the gas-phase dissociative electron attachment e⁻ + MoCpMe → MoCp + CH3⁻ was studied in ωB97M-V//ωB97X-D3(BJ) (remark: not checked against measurements), where its thermochemical threshold energy at 0 K equals 2.98 eV.
Within HSE06, Pt on Si's site in diamond cubic Si (space group Fd-3m) (charge +1, spin 1/2, about C3v symmetry, nucleus: Pt with 4 Si at 2.36 to 2.37 Å, part of the defect, 2.37 Å from the atom with the most spin) (remark: transition-metal guests' couplings missed their lab check; much of the isotropic part may be the PAW potential's error; the orbital term is left out, and may be large) is found to have a principal ¹⁹⁵Pt hyperfine value (smallest in size) of 315 MHz, a principal ¹⁹⁵Pt hyperfine value (middle in size) of -556 MHz, a principal ¹⁹⁵Pt hyperfine value (largest in size) of -556 MHz and a core-polarization part of the isotropic ¹⁹⁵Pt hyperfine coupling of -65.2 MHz.
Within transition-state theory on ωB97M-V//r²SCAN+rVV10, the reaction [C2H3O2]* + HfCp(OMe)3 → OMe* + [C2H3O2]Hf(C5H5)(OMe)2 (HfCp(OMe)3 = (cyclopentadienyl)trimethoxohafnium) at a full inhibitor layer of acetic acid (bound by AcOH + OH* → C2H3O2* + H2O; 3.4 per nm²) on a-SiO₂ with an OH site density of 4.1 sites/nm² (1.45 nm² cell, gas at 10 Pa) (remark: not checked against measurements; one patch of a glass that a learned potential made; the slab has a lower form; with estimated vibrations) is found to have a log10 of the rate constant of the reaction from the adsorbed state in s⁻¹ (250 °C) of 6.8.
Within LAK ΔSCF on r²SCAN geometries, an O atom (neighbours Zn at 1.99 Å (which has 4 O), Zn at 2.00 Å (4 O), Ga at 2.06 Å (5 O), In at 2.25 Å (5 O); 2.3 Å from the defect) at an O vacancy (charge +2; the missing O was bonded to 1 In, 1 Ga and 2 Zn; nearest metals Zn at 1.8 Å, Zn at 1.8 Å, Ga at 2.7 Å, In at 3.0 Å and Zn at 3.0 Å) in amorphous phase of InGaZnO₄ (3 K/ps quench) (remark: not checked against measurements; a learned potential made the glass; includes a lasting rearrangement of the glass; without the cell's charged background, about 0.2 eV higher per unit of positive charge) is found to have a core-level O 1s binding-energy shift (relative to its element's mean in the defect-free film) of 0.46 eV.